At the DFT (PBE) level, TiN on 2.1 nm HfO2 and 0.5 nm SiO2, oxygen plane with 1 N, contact plane with 4 Hf, second plane with 2 vacant shows a work of separation W_sep of 4.98 J/m².